{"formula": "Cd2Ge3O8", "sg": "C2/m", "xc": "a photodiode's simulation (drift-diffusion, with HSE06's gap and AMSET on r2SCAN's bands)", "remark": "for evenly absorbed light, since the calculation absorbs none", "photodiode f_3dB [GHz]": 0.94, "saturation photocurrent density [A/cm²]": 203.4}
{"formula": "Dy2Se3", "sg": "Pnma", "xc": "a photodiode's simulation (drift-diffusion, with HSE06's gap and AMSET on r2SCAN's bands)", "photodiode f_3dB [GHz]": 2.92, "η × f_3dB [GHz]": 2.92, "saturation photocurrent density [A/cm²]": 228.9, "QE at 355 nm [%]": 100}
{"formula": "TlSbP2Se6", "sg": "P21", "xc": "a photodiode's simulation (drift-diffusion, with HSE06's gap and AMSET on r2SCAN's bands)", "photodiode f_3dB [GHz]": 0.47, "η × f_3dB [GHz]": 0.47, "saturation photocurrent density [A/cm²]": 55.6, "QE at 355 nm [%]": 100}
{"formula": "sodium zinc orthosilicate (Na2ZnSiO4)", "sg": "Pc", "xc": "a photodiode's simulation (drift-diffusion, with HSE06's gap and AMSET on r2SCAN's bands)", "remark": "for evenly absorbed light, since the calculation absorbs none", "photodiode f_3dB [GHz]": 1.19, "saturation photocurrent density [A/cm²]": 352.2}
{"formula": "LuAl3C3", "sg": "P63/mmc", "case": "wavelength: 670, thickness: 2500, diameter: 30, bias: 5, gap: HSE06, bands: semilocal, permittivity: 25", "xc": "a photodiode's simulation (drift-diffusion from r2SCAN+rVV10 and HSE06, with an input set by hand)", "remark": "with an input set by hand; for evenly absorbed light, since the calculation absorbs none", "photodiode f_3dB [GHz]": 6.32, "saturation photocurrent density [A/cm²]": 1807.4}
{"formula": "ZrP2Se6", "sg": "R3", "xc": "a photodiode's simulation (drift-diffusion, with HSE06's gap and AMSET on r2SCAN's bands)", "photodiode f_3dB [GHz]": 0.82, "η × f_3dB [GHz]": 0.82, "saturation photocurrent density [A/cm²]": 53.5, "QE at 355 nm [%]": 100}
{"formula": "Cs2SbBr5", "sg": "I4mm", "case": "wavelength: 200, thickness: 2000, diameter: 80, bias: 5, gap: HSE06, bands: semilocal", "xc": "a photodiode's simulation (drift-diffusion, with HSE06's gap and AMSET on r2SCAN's bands)", "photodiode f_3dB [GHz]": 0.26, "QE at 200 nm [%]": 100, "η × f_3dB [GHz]": 0.26, "saturation photocurrent density [A/cm²]": 12.7}
{"formula": "YInN2", "sg": "Pnma", "case": "wavelength: 248, thickness: 2000, diameter: 80, bias: 5, gap: HSE06, bands: semilocal, permittivity: 12.3", "xc": "a photodiode's simulation (drift-diffusion from r2SCAN and HSE06, with an input set by hand)", "remark": "with an input set by hand", "photodiode f_3dB [GHz]": 8.37, "QE at 248 nm [%]": 100, "η × f_3dB [GHz]": 8.37, "saturation photocurrent density [A/cm²]": 599.6}
{"formula": "HfSi2O6", "sg": "C2/c", "xc": "a photodiode's simulation (drift-diffusion, with HSE06's gap and AMSET on r2SCAN's bands)", "remark": "for evenly absorbed light, since the calculation absorbs none", "photodiode f_3dB [GHz]": 0.47, "saturation photocurrent density [A/cm²]": 130.9}
{"formula": "calcium orthostannate (Ca2SnO4)", "sg": "Pbam", "case": "wavelength: 193, thickness: 2000, diameter: 50, bias: 3, gap: HSE06, bands: semilocal, shift: 1.24", "xc": "a photodiode's simulation (drift-diffusion from r2SCAN and HSE06, with an input set by hand)", "remark": "with an input set by hand", "photodiode f_3dB [GHz]": 6.89, "QE at 193 nm [%]": 100, "η × f_3dB [GHz]": 6.89, "saturation photocurrent density [A/cm²]": 689.3}
{"formula": "ordered CdSe0.2S0.8", "sg": "R3m", "xc": "a photodiode's simulation (drift-diffusion, with HSE06's gap and carriers and r2SCAN+rVV10's spectrum)", "remark": "for evenly absorbed light, since the calculation absorbs none", "photodiode f_3dB [GHz]": 13.19, "saturation photocurrent density [A/cm²]": 3313.2}
{"formula": "spinel cadmium aluminate", "sg": "Fd-3m", "xc": "a photodiode's simulation (drift-diffusion, with HSE06's gap and AMSET on r2SCAN's bands)", "remark": "for evenly absorbed light, since the calculation absorbs none", "photodiode f_3dB [GHz]": 2.72, "saturation photocurrent density [A/cm²]": 466.6}